First-principles data

a-SiO2 with an OH site density of 4.1 sites/nm², reaction O-[C3H9Si]* + Cu(hfac)2 → O-Cu(hfac)* + [C3H9Si]hfac (Cu(hfac)2 = bis(hexafluoroacetylacetonato)copper) at a full inhibitor layer of (dimethylamino)trimethylsilane (bound by SiMe3(NMe2) + H* → SiC3H9* + C2H7N; 2.8 per nm²), supercell area 1.45 nm², p_gas = 10 Pa
functional: transition-state theory on rev-vdW-DF2//r2SCAN+rVV10
remark: not checked against measurements; crowded by its periodic images; one patch of a glass that a learned potential made; the slab has a lower form; with estimated vibrations
log10 of the rate constant from the adsorbed state in s⁻¹ at 250 °C: -13.3